Computed values

| Crystal | Symmetry | Case | Method | D(E) averaged from about 0.4 eV below to about 0.4 eV above E$_F$ [states/eV per atom] |
|---|---|---|---|---|
| rhombohedral Ti$_4$Hf$_4$C$_5$ | R3m | Si$_{C}$ defect (site 3 of 3), substituted fraction x = 1/10 | DFT (r2SCAN) | 0.454 |
| Ag2SnSb | P21/m | neutral H interstitial, 32-atom cell | DFT-PBEsol | 0.368 |